mBEEF predicts that cadmium at the calcium position (Cd_Ca) (12-fold site) in Ca3Pd9B2Sn (space group P-3m1) (1 in 6) has a DOS within ~0.4 eV of E_F of 0.324 states/eV per atom.
r²SCAN+rVV10 gives a neutral Co vacancy (8-fold site) in TiIr2Co3Al2 (space group P-4m2) (32-atom cell) a DOS within ~0.4 eV of E_F of 0.422 states/eV per atom, a degree of spin polarisation around E_F of -15.99 %, a net spin magnetization integrated over the cell of 15.1 Bohr magnetons and a maximum spin magnetic moment on a single atom of 2.294 Bohr magnetons.
BLYP predicts that tungsten at the scandium position (W_Sc) in ScNbC2 (space group P63/mmc) (1 in 8) has a DOS within ~0.4 eV of E_F of 0.363 states/eV per atom.
r2SCAN gives a neutral Sn vacancy in Hf2SnSb3 (space group P-4m2) (24-atom cell) a DOS within ~0.4 eV of E_F of 0.340 states/eV per atom.
PBEsol gives a neutral H interstitial in Ir3PtAl4 (space group P4/mmm) (32-atom cell) a DOS within ~0.4 eV of E_F of 0.208 states/eV per atom.
r2SCAN predicts that TaNbWCo9 (space group Amm2) has a DOS within ~0.4 eV of E_F of 0.768 states/eV per atom.
HISS predicts that V4W5 (space group I4/mmm) has a DOS within ~0.4 eV of E_F of 0.673 states/eV per atom.
vdW-DF-cx gives Hf6CrSn2 (space group P-62m) a DOS within ~0.4 eV of E_F of 0.877 states/eV per atom.
vdW-DF3-opt1 gives iron at the molybdenum position (Fe_Mo) in Cr3Si-type Mo3Al (4.17% Fe) a DOS within ~0.4 eV of E_F of 0.519 states/eV per atom.
r2SCAN gives Hf2TaSe4Te2 (space group P3m1) a DOS within ~0.4 eV of E_F of 0.307 states/eV per atom.
HSE06 predicts that Rh3Pt (space group Pm-3m) has a DOS within ~0.4 eV of E_F of 1.037 states/eV per atom.
LDA gives Sc3Rh2In3 (space group P-62m) a DOS within ~0.4 eV of E_F of 0.634 states/eV per atom.
PBEsol gives Pt2PdNi6 (space group P42/mnm) a DOS within ~0.4 eV of E_F of 1.457 states/eV per atom, a degree of spin polarisation around E_F of -53.77 %, a Voigt–Reuss–Hill shear modulus of 95.85 GPa, an E_VRH of 253.1 GPa, an elastic modulus C11 of 390.9 GPa and an elastic modulus C12 of 120.0 GPa.
HSE12s predicts that Pt3Al (space group I4/mcm) has a DOS within ~0.4 eV of E_F of 0.400 states/eV per atom.
r2SCAN gives a neutral vacancy on the platinum sublattice (V_Pt) (site 1 of 5) in ordered Ta0.5Nb0.5Pt7 (space group P4/mmm) (32-atom cell) a DOS within ~0.4 eV of E_F of 0.838 states/eV per atom.
HSE03 gives ordered Hf0.5Ti0.5N (space group R3m) a DOS within ~0.4 eV of E_F of 0.306 states/eV per atom.